Within HSE, Zn substituting for Hf near the a-HfO2/a-InGaZn4O7 interface (2.5 Å deep into the amorphous HfO2 from interface 1, 7-fold coordinated by O, Fermi level at a-InGaZn4O7 VBM, hcp Zn and hcp Hf as references) (remark: one site in one model; a hybrid's energy for a metal is a doubtful reference; not checked against measurements) is found to have a ΔHf (q = +1) of 7.94 eV, a ΔHf (q = 0) of 9.19 eV, a ΔHf (q = -1) of 11.11 eV and a ΔHf (q = -2) of 12.63 eV.

Within r²SCAN on HSE06 geometries, F on O's site next to Ge on Al's site in α-Al2O3 in R-3c (charge +1, spin 1/2, about C1 symmetry, nucleus: O with 3 Al at 1.86 to 1.96 Å and 1 Ge at 1.91 Å, 1.91 Å from the atom with the most spin) (remark: this charge is never the stable one; the sign means little, as η is near 1) is found to have a CQ(¹⁷O) of -3.01 MHz.

A surface Zn atom (bonded to 3 O, and to I of the adsorbate; 1.4 Å below the adsorbate-free surface's top heavy atom) beside the adsorbed product of the step O-H* + SnI4 → O-SnI3* + HI on hydroxylated w-ZnO(0001) with a bridging OH coverage of 5.6 nm⁻² (adsorbed at a surface density of 0.92 × 10¹⁴ per cm²) was studied in HSE06 ΔSCF on r²SCAN+rVV10 geometries (remark: its lab check passed, but had no case like this; the slab has an unscreened polarization field; the slab's own field lowers the top's lines by roughly 0.2 eV against the substrate's; its calibration, in a metal, may not carry over; the product may have lower forms), where its EB(Zn 2p3/2) (adsorbate-free surface E_vac = 0, calibrated to one experimental line) equals 1024.39 eV.

Sn on Ga's site with added H near the interface of amorphous HfO2 on amorphous InGa3Zn2O8 (1.2 Å into the amorphous InGa3Zn2O8 from interface 1) was studied in r²SCAN (remark: one site in one model; includes a wider rearrangement of the stack; not checked against measurements), where its binding energy relative to interstitial H 4.9 Å into amorphous InGa3Zn2O8, bound positive, Fermi level at the amorphous InGa3Zn2O8 valence band edge equals 0.03 eV, its H binding energy relative to interstitial H 4.9 Å into a-InGa3Zn2O8, positive if bound, EF at midgap of a-InGa3Zn2O8 equals 0.03 eV and its H dissociation energy to interstitial H 4.9 Å into a-InGa3Zn2O8, EF at the CBM of a-InGa3Zn2O8 equals 0.03 eV.

the reaction Al(N(CH3)2)3* → Al(N(CH3)2)2* + N(CH3)2* on Al-terminated RuAl(100) precovered with 1.9 acac per nm² (1.61 nm² cell, acac: acetylacetonate) was studied in rev-vdW-DF2 (remark: the barrier may be far too high, as the path may not begin at the reactant's lowest pose; the layer rearranges into a higher form than its reference, and a lower one may exist), where its Al-N bond length in the transition state (breaking bond) equals 3.22 Å, its magnitude of the TS imaginary frequency with the slab atoms held fixed equals 123 cm⁻¹, its q_Bader(ads) at the TS equals -0.54 e and its E_ZPE(TS) − E_ZPE(IS) equals -0.11 eV.

Within HSE06+rVV10 on r²SCAN+rVV10 geometries, one Zr atom on free-standing monolayer 1H-WS2 with O in place of one S of the upper face (remark: the same calculation in r2SCAN+rVV10 missed its lab check) is found to have a transition-state energy for penetration relative to the free atom of -0.13 eV and a transition-state energy for passing through the sheet, relative to an adatom on the pristine sheet of 2.22 eV.

Within HISS, Ga_Si near the Si3N4/GaN heterointerface on the polar faces (5.6 Å into the amorphous Si3N4 from interface 1, the Ga face, (0001), of GaN against Si3N4, at a site bonded to 4 N, Fermi level at the VBM of GaN, against α-Ga and Si) (remark: one site in one model; includes a wider rearrangement of the stack; its depth differs with its charge; a hybrid's energy for a metal is a doubtful reference; not checked against measurements) is found to have a ΔHf (q = +1) of -0.26 eV.

Within harmonic transition-state theory on optB88-vdW//rev-vdW-DF2, the reaction Ru(cymene)(tmm)* → Ru(cyclo[C(C(CH3)2)CHCHC(CH3)CHCH])(tmm)* + H* on Ru(0001) precovered with 7.5 NH per nm² (1.59 nm² cell, cymene: p-cymene, tmm: trimethylenemethane) (remark: the same calculation in rev-vdW-DF2 missed its lab check on clean surfaces' barriers; the layer has a lower arrangement that the search missed; any barrier to entering the layer is left out; may be too fast, as any rise to the separated fragments isn't counted) is found to have a log10 of the unblocked reaction probability per gas-surface encounter at 300 °C (no blocking by the layer) of -5.3.

Within HSE06 on r²SCAN geometries, P-substituted GaN (P63mc, N-site dopant fraction 6.25%, dopant concentration 2.7×10²¹ cm⁻³) (without spin-orbit coupling, periodic arrangement of neutral dopant atoms, undoped bulk r2SCAN cell dimensions) (remark: not checked against measurements) is found to have an EC(doped) − EC(undoped) with the host cores aligned of 0.076 eV, a spectral weight retained by the conduction band edge of 88 % and a CBM weight on P of 1.1 %.

Within HISS, an O vacancy near the interface of amorphous La2O3 on amorphous SiO2 (1.2 Å into the amorphous SiO2 from interface 1, total charge 0, reaction: Si-Si + H2O → Si-OH + H-Si) (remark: one path at one site in one model; the reactants have a lower arrangement; not checked against measurements) is found to have an initial-state energy on the reaction path, measured from the bare neutral site and isolated H2O of -0.13 eV.

gaseous GeMe2(iPr) (name: isopropyldimethylgermanium) was studied in binary-encounter-Bethe (BEB) theory on G0W0 levels//ωB97X-D3(BJ) (remark: not checked against measurements), where its electron energy at the ionization cross section maximum equals 67 eV.

Within r²SCAN+rVV10//rev-vdW-DF2, bond scission in HCN* yielding CN* + H* on Si-terminated HfSi(210) (axes chosen so that b < c < a) (remark: not checked against measurements) is found to have a ΔE of reaction with adsorbates at infinite separation of 0.24 eV.

SiH2I2 adsorbed on Si-terminated Mo3Si(110) precovered with 3.7 N(CH3)2 per nm² (1.35 nm² cell) was studied in rev-vdW-DF2 (remark: this method missed its lab check on clean surfaces; the layer rearranges into a higher form than its reference, and a lower one may exist; the search may have missed a lower arrangement of the layer), where its surface binding energy of the adsorbate, Eb (negative if bound) equals -1.30 eV.

Within r²SCAN+rVV10//rev-vdW-DF2, N2H4* dissociation to 2 NH2* on the Rh(111) surface covered with 3.0 PF3 per nm² (slab area 1.01 × 10⁻¹⁴ cm² per cell) (remark: not checked against measurements; the slab's lower magnetic state isn't used) is found to have a ΔE of reaction with adsorbates at infinite separation of -1.30 eV.

Within PBE0-D3(BJ)//ωB97X-D3(BJ), gaseous Zr(OMe)4(SMe2) (name: (dimethyl sulfide)tetramethoxozirconium) (remark: not checked against measurements; more diffuse functions might bind the anion more; the ion is at best metastable) is found to have an adiabatic EA of -0.50 eV and an anion VDE of 0.29 eV.

The band of the scissor of NH2 bonded to Si (3 modes per cell) at the reacting site before the step N-H* + Mo(NtBu)2(NMe2)2 → N-Mo(NtBu)2(NMe2)* + HNMe2 on (0001) face of beta-Si3N4 carrying 6.0 NH2 sites and 6.0 NH sites per nm² (computational cell 1.5 nm² in area) was studied in r²SCAN+rVV10 (remark: such values missed their lab check in r2SCAN+rVV10), where its harmonic vibrational frequency (intensity-weighted average) equals 1530 cm⁻¹ and its ν̃_harm with H replaced by ²H equals 1147 cm⁻¹.

The band of the Si-H stretch of SiH bonded to three Si (one mode per cell) at the reacting site before the step H* + H* → H2(g) (at the two atoms of one dimer (Si-H and Si-H)) on otherwise clean Si0.75Ge0.25(001)-2×1 (computational cell 2.4 nm² in area) was studied in r²SCAN+rVV10 (remark: not checked against measurements), where its IIR per cell (E ⊥ surface) equals 23 km/mol.

Lu-doped antipolar orthorhombic Pbca ZrO2 with 6.25% Lu on the cation sites and 1.56% charge-compensating O vacancies on the O sites (lattice-matched to the polar phase's (001) plane under -2% biaxial strain, own minimum-energy orientation, cation disorder from a single Zr30Lu2O63 SQS) was studied in r²SCAN+rVV10, where its effective coordination number (ECN) of Lu equals 6.4, its mean bond length of lutetium atoms equals 2.219 Å, its effective coordination number (ECN) of Zr equals 6.7, its mean bond length of zirconium atoms equals 2.146 Å, its effective coordination number (ECN) of O equals 3.4 and its mean bond length of oxygen atoms equals 2.147 Å.

Within GGA-PBEsol, wurtzite ZnO with Ca on 25% of the cation sites ((0001) film at -2% biaxial strain, one quasi-random Zn36Ca12O48 cell) (remark: not checked against measurements) is found to have an a of 3.298 Å and a lattice constant c of 5.381 Å.

a single Ni adatom on Cu(110) under 1.5% of biaxial compression was studied in transition-state theory on PBEsol with r²SCAN+rVV10's prefactor (remark: not checked against measurements; the prefactor is assumed, and may be tenfold off), where its kex per path, adatom ↔ surface atom (T = 25 °C) equals 3.3e+07 s⁻¹, its kex per path, adatom ↔ surface atom (T = 100 °C) equals 3.6e+08 s⁻¹, its kex per path, adatom ↔ surface atom (T = 250 °C) equals 5.6e+09 s⁻¹ and its kex per path, adatom ↔ surface atom (T = 400 °C) equals 2.6e+10 s⁻¹.

a Ge dangling bond with mixed back-bonding (two Si, one Ge) near SiO2-covered relaxed Si0.5Ge0.5(001) (0.9 Å into the Si0.5Ge0.5 from interface 1, total charge 0, reaction: Ge• + H2S → Ge-SH + H) was studied in LC-ωPBE (remark: one path at one site in one model; the released atom ends up bonded, not free; r2SCAN's zero-point terms may not suit the hybrids; not checked against measurements), where its apparent reaction barrier measured from the isolated neutral dangling bond and gaseous H2S equals 1.56 eV.

Within r²SCAN+rVV10, the band of the bend of SiH bonded to three Mo (the higher in wavenumber of 2 such; 2 modes per cell) at the reacting site after the step Si2H6 → SiH3* + SiH3* on bare Mo(110) (1.1 nm² cell) (remark: such values missed their lab check in r2SCAN+rVV10; the product may have lower forms) is found to have a harmonic vibrational frequency (intensity-weighted average) of 638 cm⁻¹ and a ν̃_harm with H replaced by ²H of 470 cm⁻¹.

An unsupported nanowire of diameter 0.93 nm with its axis along [100], made of Mo2N in No. 141 (periodic Mo16N8 cell of 24 atoms, current parallel to the wire, at 300 K) was studied in RPBE on rescaled r²SCAN geometries (remark: not checked against measurements), where its ballistic conductance for a Fermi level shift of -0.2 eV equals 6.31 G₀, its ballistic conductance for a Fermi level shift of -0.1 eV equals 5.01 G₀, its ballistic conductance for a Fermi level shift of +0.1 eV equals 5.92 G₀ and its ballistic conductance for a Fermi level shift of +0.2 eV equals 3.69 G₀.

Ni_Al in OsAl in No. 221 was studied in r²SCAN, where its QTAIM atomic charge q(Ni) equals 0.17 e, its local magnetic moment on Ni equals 0 Bohr magnetons, its relaxation volume ΔV_rel equals -2.6 Å³, its nearest Ni–Os separation equals 2.55 Å and its nearest Ni–Al separation equals 3.00 Å.

gaseous Fe(CO)3(NCMe) (name: (acetonitrile)tricarbonyliron) was studied in ωB97M-V//ωB97X-D3(BJ), where its weight of Fe-centered 3d orbitals in the rearranged anion's excess-electron orbital equals 67 %, its weight of C-centered 2p orbitals in the rearranged anion's excess-electron orbital equals 11 %, its weight of C-centered 2s orbitals in the rearranged anion's excess-electron orbital equals 10 %, its weight of O-centered 2p orbitals in the rearranged anion's excess-electron orbital equals 4 %, its added-electron MO fraction not in occupied free-atom subshells, rearranged anion equals 4 % and its RMS radius of the excess-electron orbital in the rearranged anion equals 1.4 Å.

Within GGA-PBEsol, the band of the Si-O stretch of OH bonded to Si (the higher in wavenumber of 2 such; one mode per cell) at the reacting site before the step O-H* + Hf(NMe2)4 → O-Hf(NMe2)3* + HNMe2 on 4H-SiC(0001) passivated with one OH group per surface silicon (computational cell 1.0 nm² in area) (remark: not checked against measurements; an idealized termination; rough, from few k-points) is found to have an absolute IR intensity A per cell (E ∥ surface, both directions summed) of 25 km/mol.

An In atom (bonded to 6 O; 3.66 Å from the defect) at an O vacancy holding one H (charge -1; as H on metal; the missing O was bonded to 1 In, 2 Ga and 1 Zn; nearest metals Ga at 1.8 Å, In at 1.9 Å, Ga at 2.3 Å, Zn at 2.3 Å and Ga at 3.5 Å) in amorphous indium gallium zinc oxide with an atomic ratio of In:Ga:Zn = 3:2:1 was studied in r²SCAN (remark: not checked against measurements; a learned potential made the glass; metals trap two of the electrons, and in HSE06 such forms are almost never as stable as charge +1; without the cell's charged background, about 0.2 eV higher per unit of positive charge; with the core hole its sign may differ), where its In 1s BE shift (initial state only) vs. mean In BE of the defect-free film equals 0.53 eV and its In 1s binding energy shift without final-state effects, relative to the same atom in the absence of the defect equals 0.02 eV.

Within HSE, the Ta_Hf–Sr_Hf pair in HfO2 in No. 29 (charge-state-specific ground-state geometry) (remark: not checked against measurements) is found to have a ΔE_form at ε_vol = -1.5% (hydrostatic), q = -1, EF at VBM of 227 meV, a ΔE_form at ε_vol = +1.5% (hydrostatic), q = -1, EF at VBM of -227 meV, a change in defect formation energy at -2% biaxial strain in the (001) plane for charge state -1, with the Fermi level at the VBM of 342 meV, a change in defect formation energy at +2% biaxial strain in the (001) plane for charge state -1, with the Fermi level at the VBM of -418 meV, a formation energy relative to the unstrained crystal at -1% strain under [100] uniaxial stress, charge -1, Fermi energy at the valence band edge of 42 meV and a formation energy relative to the unstrained crystal at +1% strain under [100] uniaxial stress, charge -1, Fermi energy at the valence band edge of -47 meV.

Within r²SCAN, amorphous indium gallium zinc oxide (In:Ga:Zn = 1:1:4 in atomic ratio) with interstitial oxygen (remark: a learned potential made the glass; not checked against measurements; it may sooner change its charge at most sites; a lower hop is often missed) is found to have a standard deviation over sites of the lowest single-hop barrier (charge 0, the O-O bond passes to another pair of O) of 0.27 eV.

Within TASK on r²SCAN geometries, GaAlAs2 (P-4m2) with Mg on 3.12% of the Al sites (3.4×10²⁰ cm⁻³) (ordered alloy, periodic array of neutral dopants, at the undoped r2SCAN lattice, no spin-orbit coupling) (remark: the same calculation in HSE06 missed its lab check) is found to have an optical effective mass m*_opt (undoped host, rigid bands, same hole concentration) of 0.464 m_0 and a bare plasma energy for the same number of holes in the rigid bands of the undoped host of 1.01 eV.

An O atom (bonded to 2 In and 1 Ga; to 3 In and 1 Ga without the defect; 2.74 Å from the defect) at interstitial H (charge -1; as H on metal; nearest metals In at 1.8 Å, In at 1.9 Å, In at 2.9 Å, In at 3.0 Å and Ga at 3.7 Å) in amorphous indium gallium oxide with an atomic In:Ga ratio of 2:1 was studied in LAK on r²SCAN geometries (remark: such values missed their lab check; a learned potential made the glass; usually not the lowest form at this charge), where its NQCC C_Q for ¹⁷O equals 5.30 MHz.

Within GGA-PBEsol, an isolated Pt adatom on monolayer WS2 under 3% biaxial tensile strain (remark: the same calculation in r2SCAN+rVV10 missed its lab check on barriers) is found to have an Ea for hopping along the fast-diffusion direction of 0.872 eV.